crystal & space group & system & functional & remark & isotropic ¹¹⁵In hyperfine coupling a [MHz] & axial ¹¹⁵In hyperfine coupling b (A∥ = a + 2b) [MHz] \\
\hline
bixbyite indium(III) oxide & Ia$\bar{3}$, cubic & C at the O position complexed with Ga at the In position ($\mathrm{C_{O}}$–$\mathrm{Ga_{In}}$), charge +3, spin 1/2, on the In site with 6 O at a mean 2.19 Å, about C1 symmetry, nucleus: In with 5 O at 2.08 to 2.29 Å, 6.24 Å from the atom with the most spin & DD-PBE0 on HSE06 geometries & probably depends on the cell's size; the isotropic part lacks core polarization & 250 & 1.73 \\